orthorhombic SrO<sub>3</sub> (space group Aea2), p-type conduction; HSE06+SOC; (PF/τ)_max (300 K) 5.7 ×10¹⁰ W/(m K² s); (PF/τ)_max (600 K) 15 ×10¹⁰ W/(m K² s); (PF/τ)_max (900 K) 23 ×10¹⁰ W/(m K² s)
GaSb-I, free carriers (electrons); HSE06+SOC; maximum S²σ/τ at 600 K for abs(S) ≥ 100 μV/K 40 ×10¹⁰ W/(m K² s); maximum S²σ/τ at 900 K for abs(S) ≥ 100 μV/K 99 ×10¹⁰ W/(m K² s)
monoclinic Y<sub>2</sub>Si<sub>2</sub>O<sub>7</sub> (space group P2<sub>1</sub>/m), free carriers (electrons); r²SCAN+SOC; (PF/τ)_max (300 K) 3.3 ×10¹⁰ W/(m K² s); (PF/τ)_max (600 K) 8.9 ×10¹⁰ W/(m K² s); (PF/τ)_max (900 K) 16 ×10¹⁰ W/(m K² s)
orthorhombic MgZrN<sub>2</sub> (space group Pnma), p-type conduction; r²SCAN+SOC; maximum S²σ/τ at 600 K for abs(S) ≥ 100 μV/K 16 ×10¹⁰ W/(m K² s); maximum S²σ/τ at 900 K for abs(S) ≥ 100 μV/K 36 ×10¹⁰ W/(m K² s)
Rb2ZnH4 (space group Pnma), electrons; HSE06+SOC; (PF/τ)_max (300 K) 17 ×10¹⁰ W/(m K² s); (PF/τ)_max (600 K) 36 ×10¹⁰ W/(m K² s); (PF/τ)_max (900 K) 53 ×10¹⁰ W/(m K² s)
monoclinic Hf<sub>2</sub>TiPd<sub>4</sub>As<sub>4</sub> (space group Pm), p-type conduction; HSE06+SOC; (PF/τ)_max (300 K) 3.7 ×10¹⁰ W/(m K² s); (PF/τ)_max (600 K) 7.6 ×10¹⁰ W/(m K² s); (PF/τ)_max (900 K) 11 ×10¹⁰ W/(m K² s)
monoclinic Cu<sub>2</sub>HgSnSe<sub>2</sub>S<sub>2</sub> (space group C2), free carriers (electrons); HSE06+SOC; maximum S²σ/τ at 900 K for abs(S) ≥ 100 μV/K 5.9 ×10¹⁰ W/(m K² s)
triclinic AgBi<sub>3</sub>O<sub>2</sub>(PO<sub>4</sub>)<sub>2</sub> (space group P1), free carriers (electrons); HSE06+SOC; (PF/τ)_max (300 K) 7.0 ×10¹⁰ W/(m K² s); (PF/τ)_max (600 K) 15 ×10¹⁰ W/(m K² s); (PF/τ)_max (900 K) 21 ×10¹⁰ W/(m K² s)